H/Si(100)-(2×1) at 1 ML coverage (one H on each dimerized Si), band of the rock of CH3 bonded to Al (the 2nd highest in wavenumber of 3 such; 2 modes per cell) at the reacting site after the step Si-H* + AlMe3 → Si-AlMe2* + CH4, 1.2 nm² supercell by r2SCAN+rVV10 (remark: not checked against measurements; this method's intensities are noisy on Si and Ge, and weak ones by twofold or more; the product may have lower forms) → absolute IR intensity A per cell (E-field perpendicular to the surface) 0.1 km/mol
Si2N2O (amorphous surface, NH2: 1.7 nm⁻², OH: 3.4 nm⁻², NH: 3.4 nm⁻²), band of the Si-N stretch of NH2 bonded to Si (mixed with the motion of the slab's own bonds; antisymmetric Si-N stretch of NH bonded to two Si; 3 modes per cell), 1.2 nm² supercell by GGA-PBEsol (remark: not checked against measurements; one small patch, and a learned potential made the glass; rough, from few k-points) → absolute IR intensity A per cell (E ∥ surface, both directions summed) 450 km/mol
2×1-reconstructed (100) face of germanium with each row consisting of identically oriented OH–Ge–Ge–H dimers, band of the Ge-O stretch of O bonded to Ge and Mo (mixed with the skeletal bend at Mo bonded to Cl and three O; one mode per cell) at the reacting site after the step O-H* + MoO2Cl2 → O-MoO2Cl* + HCl, 1.3 nm² supercell by GGA-PBEsol (remark: not checked against measurements; the product may have lower forms) → absolute IR intensity A per cell (E-field perpendicular to the surface) 0.5 km/mol
H-covered 4H-SiC(000-1) with bilayer steps, band of the Si-H stretch of SiH bonded to three C (one mode per cell) at the reacting site before the step SiH2(g) + H* → SiH3* (at a surface Si atom at a step's edge; with very narrow terraces), 2.6 nm² cell by GGA-PBEsol (remark: not checked against measurements) → absolute IR intensity A per cell (E-field perpendicular to the surface) 5.3 km/mol
surface-hydroxylated α-Al2O3(0001) with bridge-bonded OH at an areal density of 15.3 nm⁻², band of the bend of OH bonded to two Al (the highest in wavenumber of 3 such; 5 modes per cell) at the reacting site before the step O-H* + MoCl5 → O-MoCl4* + HCl, 1.4 nm² supercell by r2SCAN+rVV10 (remark: not checked against measurements) → absolute IR intensity A per cell (E-field perpendicular to the surface) 62 km/mol
clean Si0.25Ge0.75(001)-2×1, band of the umbrella of SiH3 bonded to Si (one mode per cell) at the reacting site after the step Si2H6(g) → Si2H5* + H* (at the two atoms of one dimer (bare Si and bare Si)), 2.5 nm² cell by r2SCAN+rVV10 (remark: not checked against measurements; this method's intensities are noisy on Si and Ge, and weak ones by twofold or more; the product may have lower forms) → absolute IR intensity A per cell (E-field perpendicular to the surface) 13 km/mol
Cu(111) (clean), band of the rock of CH2 bonded to C and S (mixed with the rock of CH3 bonded to C; one mode per cell) at the reacting site after the step EtSH → SEt* + H* (EtSH dissociates at a bond to H), 0.9 nm² supercell by GGA-PBEsol (remark: not checked against measurements; the product may have lower forms) → absolute IR intensity A per cell (E-field perpendicular to the surface) 1.1 km/mol
AlN(0001), with NH2 on three in four of the top Al atoms and NH3 on the rest, band of the rock of NH2 bonded to Al (the 3rd highest in wavenumber of 3 such; 2 modes per cell), 1.0 nm² cell by rev-vdW-DF2 (remark: not checked against measurements; the slab has an unscreened polarization field) → absolute IR intensity A per cell (E-field perpendicular to the surface) 2.8 km/mol
amorphous SiO2 with 4.1 OH per nm², band of the rock of CH3 bonded to Si (the highest in wavenumber of 3 such; 2 modes per cell) at the reacting site after the step O-H* + O-SiMe2(NMe2)* → (O)2SiMe2* + HNMe2 (earlier: SiMe2(NMe2)2 binds at O-H and loses NMe2 as HNMe2), 1.5 nm² cell by GGA-PBEsol (remark: not checked against measurements; one small patch, and a learned potential made the glass; the product may have lower forms) → absolute IR intensity A per cell (E-field perpendicular to the surface) 4.3 km/mol
bare Ru(0001), band of the rock of CH3 bonded to Si (mixed with the rock of CH3 bonded to Ru and Si; one mode per cell) at the reacting site before the step Cl* + SiMe3* → SiMe3Cl (earlier: SiMe3Cl dissociates at its bond to Cl), 1.0 nm² cell by GGA-PBEsol (remark: not checked against measurements) → absolute IR intensity A per cell (E-field perpendicular to the surface) 0.6 km/mol
hydroxylated monoclinic HfO2(-111), with 2.3 terminal OH and 2.3 bridging OH per nm², band of the symmetric Si-C stretch of CH3 bonded to Si (one mode per cell) at the reacting site after the step O-H* + SiMe3(NMe2) → O-SiMe3* + HNMe2, 1.3 nm² cell by rev-vdW-DF2 (remark: not checked against measurements; the product may have lower forms) → absolute IR intensity A per cell (E-field perpendicular to the surface) 0.1 km/mol
β-Si3N4(0001) (NH2: 6.0 nm⁻², NH: 6.0 nm⁻²), band of the N-Si stretch of SiH3 bonded to N (mixed with the Si-N stretch of NH bonded to two Si; one mode per cell) at the reacting site after the step N-H* + SiH3(NiPr2) → N-SiH3* + HNiPr2, 1.5 nm² supercell by GGA-PBEsol (remark: not checked against measurements; the product may have lower forms) → absolute IR intensity A per cell (E-field perpendicular to the surface) 110 km/mol
hydroxylated MgO(111), with 13.1 bridging OH per nm², band of the rock of CH3 bonded to Si (the highest in wavenumber of 3 such; 3 modes per cell) at the reacting site after the step O-H* + SiMe3(NMe2) → O-SiMe3* + HNMe2, 0.9 nm² supercell by GGA-PBEsol (remark: not checked against measurements; the product may have lower forms) → absolute IR intensity A per cell (E-field perpendicular to the surface) 0.2 km/mol